First-principles data

CoNi3 (11-20) surface [P-6m2, no. 187], film thickness 3.7 Å; PBEsol+DMFT; calculated energy band gap 0.0 eV
Zn8SSe7 [P1, no. 1], neutral Se_i defect, 32-atom supercell, elemental reference states; HSE (remark: doubtful: it includes the strain energy of another functional's geometry); defect formation energy 2.5 eV
NiTaO4 [I41md], neutral Ta vacancy, 36-atom cell; r²SCAN; total magnetization of the cell 7 μB; maximum spin magnetic moment on a single atom 0.960 μB
MnSbO4 [P2/c, no. 13]; HLE17; near-Fermi-level density of states (DOS, window half-width ≈ 0.4 eV) 0.189 states/eV per atom; near-EF spin polarization 100 %; maximum spin magnetic moment on a single atom 3.936 μB
GeSeTe [P21/m, no. 11]; r2SCAN+rVV10; average spacing between adjacent layers 5.124 Å
L12 PdCu3 [Pm-3m], Mg substituting for Pd, 1 in 8; LDA (VWN) (remark: doubtful); near-Fermi-level density of states (DOS, window half-width ≈ 0.4 eV) 0.315 states/eV per atom
KTlS3 [Cc, no. 9], N_S defect (next to 2 S), substituted fraction x = 1/18; r²SCAN; total magnetization of the cell 1 μB; maximum spin magnetic moment on a single atom 0.417 μB
Mo2RuCu [P4mm], (110) surface, 9.0 Å film; HSE (remark: doubtful: it includes the strain energy of another functional's geometry); surface energy σ 2.1 J/m2
ZrIrSi, slab cut parallel to the (100) plane, slab thickness of about 13 Å; r²SCAN; near-Fermi-level density of states (DOS, window half-width ≈ 0.2 eV) 0.603 states/eV per atom
Pt8PdAl2 (001) surface [C2/m, no. 12], film thickness 17.8 Å; WC; workfunction 4.9 eV
LaIr2B2N [I4/mmm, no. 139], S_N defect, substituted fraction x = 1/5; MACE-MPA-0 (machine-learned potential); energy of substitution 1.1 eV
Sn2TiS4Se2 [C2/m]; r2SCAN+D3(BJ); calculated energy band gap 0.2 eV
anorpiment (As2S3) [P-1], Si substituting for As (site 1 of 4), 1 in 16; HSE06+D3(BJ); calculated largest energy gap near the Fermi level 1.589 eV; calculated occupied-unoccupied gap 1.589 eV; total magnetization of the cell 1 μB; maximum spin magnetic moment on a single atom 0.256 μB [lab value: undoped As2S3 (amorphous): optical gap = 2.3 eV (absorption edge, glass)]
Mg5LaAg4 [P4/mmm], neutral Ag interstitial, 40-atom cell, from the pure elements; SevenNet-l3i5 (machine-learned potential) (remark: doubtful: it relaxed to a cell whose proportions differ from the given one's by over 8%); defect formation energy 1.1 eV
PbSbO2I, slab cut parallel to the (110) plane, roughly 11 angstroms thick, using the ordered phase's crystallographic axes, outermost iodine atoms replaced by bromine; LDA; electron affinity (EA) 3.8 eV
AgAlSe2 [P3m1], (11-20) surface, 3.7 Å film; GGA-PBEsol; calculated direct gap Eg,dir 2.414 eV [lab value: bulk AgAlSe2 (chalcopyrite, I-42d): band gap = 2.55 eV]
CuSO4 (copper sulfate), N_O defect (1-fold site) in a sheet, substituted fraction x = 1/16; GGA-PBEsol (remark: not the ground state); energy of substitution 3.5 eV
BaCaCuBiO5 [P4mm, no. 99], K_Ca defect, substituted fraction x = 1/4; GAM; near-Fermi-level density of states (DOS, window half-width ≈ 0.4 eV) 0.235 states/eV per atom; near-EF spin polarization -6.68 %; maximum spin magnetic moment on a single atom 0.069 μB
Cu2ZrSSeTe (001) surface [C2/m, no. 12], film thickness 14.0 Å; r²SCAN; calculated energy band gap 0.3 eV
Sr4RuGaO8 [Cmmm, no. 65], neutral V_Sr defect (site 1 of 2), 28 atoms/cell; HSE (remark: not the ground state); calculated largest energy gap near the Fermi level 1.447 eV; calculated occupied-unoccupied gap 0.625 eV; total magnetization of the cell 4 μB; maximum spin magnetic moment on a single atom 1.192 μB
CoI3 [R-3], sheet, 2 layers; HSE12s+SOC; calculated direct gap Eg,dir 1.507 eV
Mg2Pd3As2 (010) surface [C2/m, no. 12], film thickness 9.2 Å; HSE (remark: doubtful: it includes the strain energy of another functional's geometry); surface energy σ 1.0 J/m2
HfZr7Au8In4 [Amm2, no. 38]; MACE-MPA-0 (machine-learned potential); atomic volume 21 A^3/atom
Ba2PdCu3Sb4 [C222], Sn substituting for Sb (site 2 of 3), 1 in 12; PET-OMat-S (machine-learned potential); energy of substitution 0.0 eV